Crystal & Space group & Case & Method & Remark & Result \\
\hline
monoclinic magnesium tungstate & - & biaxially strained by -3% in the (010) plane & PBEsol & - & energy relative to the unstrained cell 17.82 meV/atom; mean in-plane stress, positive in tension -8.616 GPa \\
Dion–Jacobson rubidium lanthanum tantalate & - & biaxially strained by +1% in the (110) plane & r2SCAN & - & energy relative to the unstrained cell 1.279 meV/atom; mean in-plane stress, positive in tension 1.575 GPa \\
orthorhombic ordered MnS0.5Se0.5 & C222 & sheared by +2.25% between the [001] and [100] axes & PBE & - & energy relative to the unstrained cell 0.650 meV/atom; shear stress 0.441 GPa \\
ZrSi5N8 & Pm & -2.4% biaxial strain in the (100) plane & CHGNet 0.3.0 (machine-learned potential) & - & energy relative to the unstrained cell 9.160 meV/atom; mean in-plane stress, positive in tension -5.617 GPa \\
orthorhombic InSc2N3 & Immm & uniaxially strained by -2.4% along [100] & SevenNet-l3i5 (machine-learned potential) & - & energy relative to the unstrained cell 6.585 meV/atom; uniaxial stress, positive in tension -7.362 GPa \\
rhombohedral Ti2MnCdO6 & R3 & biaxially strained by +0.75% in the (0001) plane & MACE-MPA-0 (machine-learned potential) & - & energy relative to the unstrained cell 1.380 meV/atom; mean in-plane stress, positive in tension 2.503 GPa \\
anatase-type zirconia & I4_1/amd & uniaxially strained by +1% along [001] & rigid-ion Morse (force field) & - & energy relative to the unstrained cell 0.797 meV/atom; uniaxial stress, positive in tension 1.792 GPa \\
trigonal Cu2AsBr & P3m1 & uniaxially strained by -1.5% along [11-20] & SevenNet-0 (machine-learned potential) & - & energy relative to the unstrained cell 0.123 meV/atom; uniaxial stress, positive in tension -0.119 GPa \\
hexagonal MoSSe & P-6m2 & biaxially strained by +1% in the (0001) plane & GFN1-xTB (tight binding) & doubtful: it relaxed to a cell whose proportions differ from the given one's by over 8% & energy relative to the unstrained cell 1.992 meV/atom; mean in-plane stress, positive in tension 1.650 GPa \\
orthorhombic Ti2PbBaO6 & Imm2 & biaxially strained by -0.5% in the (001) plane & PBE & - & energy relative to the unstrained cell 0.608 meV/atom; mean in-plane stress, positive in tension -1.480 GPa \\
tetragonal Hf4Sr2PbBaO12 & I4/mmm & biaxially strained by +0.5% in the (001) plane & PET-OMat-S (machine-learned potential) & - & energy relative to the unstrained cell 0.803 meV/atom; mean in-plane stress, positive in tension 1.771 GPa \\
cubic indium germanate & Fd-3m & biaxially strained by +0.5% in the (110) plane & PBE & - & energy relative to the unstrained cell 0.515 meV/atom; mean in-plane stress, positive in tension 1.455 GPa \\